Simulation summary

formula  system  functional  remark  N 1s BE (vs. E_vac of the adsorbate-free surface, one-point calibration to experiment) [eV]  EB(N 1s) − EB(substrate N 1s) [eV]
clean (10-10) surface of AlN  N atom (in H3N2; bonded to H and N, and to Al of the surface) of the adsorbed product of the step N2H4 → NHNH2* + H* (N2H4 dissociates at a bond to H), coverage 1.08 per nm²  HSE06 ΔSCF on r2SCAN+rVV10 geometries  its lab check passed, but had no case like this; the product may have lower forms  403.59  2.47